Crystal  Space group  System  Theory  Remark  Result
gas-phase DI process e⁻ + Ni(CO)3 → 2e⁻ + Ni(CO)2⁺ + CO  -  -  B2GP-PLYP-D3(BJ)//ωB97X-D3(BJ)  not checked against measurements; the double hybrid and the other functionals disagree  thermochemical threshold energy at 0 K 10.71 eV
α-quartz silicon dioxide  P3_221  C-for-Si substitution complexed with a B-for-Si substitution, charge 0, spin 1/2, about C1 symmetry, nucleus: Si with 4 O at 1.60 to 1.66 Å, 1.66 Å from the atom with the most spin  HSE06 hybrid DFT  -  net spin on the atom (in its Voronoi cell) 0.001 electrons; net s spin on the atom (in its PAW sphere) -0.004 electrons; net p spin on the atom (in its PAW sphere) -0.008 electrons; net d spin on the atom (in its PAW sphere) 0.005 electrons
gas-phase ion-pair formation e⁻ + MeN=CH2 → H2CN⁺ (rearranged) + CH3⁻ + e⁻  -  parent molecule: N-methylmethanimine  PBE0-D3(BJ)//ωB97X-D3(BJ)  not checked against measurements  thermochemical threshold energy at 0 K 10.68 eV
extra O atom at an interstitial site in an m-ZrO2(010) stack between TiN(001) electrodes that already holds 5.5 more O per nm²  -  interface #2, 1.8 Å from the electrode's outermost atomic layer, 9.2×10¹³/cm²  r2SCAN meta-GGA  one site in one model; the defect moves or rebonds away from this site; includes a wider rearrangement of the stack; not checked against measurements  formation energy at the electrode's Fermi level (against O2 molecules) -1.87 eV
bare (100) face of TiN  -  reaction HfCpCl3 → Hf(C5H5)Cl2* + Cl* (HfCpCl3 = trichloro(cyclopentadienyl)hafnium), cell footprint 1.16 nm²  rev-vdW-DF2//r2SCAN+rVV10  not checked against measurements  reaction energy (from the separated reactants to the adsorbed products) -2.08 eV
5-atom Ni cluster on a θ-TaN(0001) slab whose next N plane is replaced entirely by NH  -  -  DFT (PBEsol)  an idealized termination; the same calculation in r2SCAN+rVV10 missed its lab check; reactions weren't searched for, so a lower one may exist  energy of a form that breaks surface bonds, relative to the lowest intact form -1.30 eV
hydrogenated amorphous silicon (a-Si:H) containing 10% hydrogen (H12Si108 supercell)  -  reaction Si-H + H2O → Si-OH + H2 of one molecule with one Si-H bond, at one 1.5 Å bond picked as typical, with the attacked Si bonded to 2 H and 2 Si, and the leaving H to 1 Si  r2SCAN+rVV10  not checked against measurements; a learned potential made the glass; some cells of the glass have a lower form  energy of the molecule beside the bond before it reacts (relative to the free gas and the empty glass) -0.01 eV
hydroxylated m-HfO2(001) with 7.6 bridging OH groups per nm²  -  reaction O-H* + SiMe3(NMe2) → O-SiMe3* + HNMe2 (first ligand exchange), cell cross-section 1.06 nm² parallel to the surface  HSE06-D3(BJ)//r2SCAN+rVV10  r2SCAN+rVV10 missed its lab check on barriers  activation barrier (from the adsorbed state) 0.81 eV; transition-state energy (relative to the separated reactants) -0.26 eV; reverse barrier (from the adsorbed products) 1.37 eV; overall barrier (largest rise from any state to a later one, desorption included) 0.81 eV
the gas-phase dissociative electron attachment e⁻ + Hf(SiCl3)Cl3 → Hf(SiCl3)Cl2 + Cl⁻  -  -  ωB97M-V//ωB97X-D3(BJ)  not checked against measurements  thermochemical threshold energy at 0 K 1.85 eV
a-Al2O3 with a surface OH coverage of 7.2 per nm²  -  reaction O-H* + MoF6 → O-MoF5* + HF at a full inhibitor layer of acetic acid (bound by AcOH + OH* → C2H3O2* + H2O; 5.4 per nm²), cell footprint 1.11 nm²  HSE06-D3(BJ)//r2SCAN+rVV10  not checked against measurements; from a constrained structure, not a true saddle; one patch of a glass that a learned potential made; the constraint may raise the top; the reference layer relaxed to a lower form; the slab has a lower form; the true top may be higher  transition-state energy (relative to the separated reactants) 2.76 eV; activation barrier (from the adsorbed state) 3.14 eV; shift of the transition-state energy by the inhibitor (inhibited less uninhibited surface, each at its best site) 4.02 eV
TiCr2  Fd-3m  -  r2SCAN+SOC  not checked against measurements  product ρλ of resistivity and mean free path (constant mean free path) 13.2 ×10⁻¹⁶ Ω m²
breaking of the Ge-O bond in a cluster model of GeO2, GeCl(OH)2-OGeH3, on reaction with HCl in the aqueous phase  -  1 M pre-complexed etchant, +3 explicit H2O, associative route  ωB97M-V/SMD//B3LYP-D4  this method missed its lab check  electronic energy of the reactant complex relative to the separated reactants -54.0 kJ/mol; electronic energy of the first transition state relative to the separated reactants (Ge-Cl forms) -33.1 kJ/mol; electronic energy of the first intermediate relative to the separated reactants (adduct) -41.7 kJ/mol; electronic energy of the second transition state relative to the separated reactants (H transfer) -35.2 kJ/mol; electronic energy of the second intermediate relative to the separated reactants (adduct) -45.0 kJ/mol; electronic energy of the third transition state relative to the separated reactants (Ge-O breaks) -30.9 kJ/mol